r2SCAN+rVV10 predicts that a slab model of the orthorhombic Pca21 ZrO2 (001) surface (free-standing, 6 cation layers) (polar axis along c, 1×2 supercell (53 Å²) with 2 OH⁻ adsorbed on the positive surface and 2 H⁺ on the negative, 1 Ce substituting for Zr in the positive surface's outermost cation layer) (remark: this method missed its lab check) has a segregation energy of Ce from the film's middle, negative if favorable of -0.599 eV per Ce.
r2SCAN+rVV10 gives a free-standing (101) slab of tetragonal (P42/nmc) Hf0.5Zr0.5O2 with 6 cation layers (indexed on a 3.6 × 3.6 × 5.2 Å cell, Hf and Zr in alternate planes, bare, doped with 1 Ce for Hf per 45 Å² cell, dopants in the outermost cation layer) (remark: this method missed its lab check) a segregation energy of Ce from the film's middle, negative if favorable of -1.116 eV per Ce.